Formula  System  Functional  Remark  Result
amorphous SiO2 with 4.1 OH per nm²  band of the antisymmetric Si-O stretch of O bonded to two Si (one mode per cell) at the reacting site after the step O-H* + SiMe3(OEt) → O-SiMe3* + EtOH, 1.5 nm² cell  r2SCAN+rVV10  such values missed their lab check in r2SCAN+rVV10; one small patch, and a learned potential made the glass; the product may have lower forms  ω_harm 1064 1/cm; harmonic frequency with H replaced by D 1065 1/cm
Si-I  nitrogen–selenium defect pair (NSi–SeSi), charge +1, C3v symmetry, local vibrational mode: the only one, 2-fold degenerate  DFT (r2SCAN)  -  harmonic vibrational wavenumber 676 1/cm; harmonic vibrational frequency (64-site supercell) 679 1/cm; localised-mode wavenumber in the harmonic approximation for ¹⁵N rather than ¹⁴N on the defect's N site 658 1/cm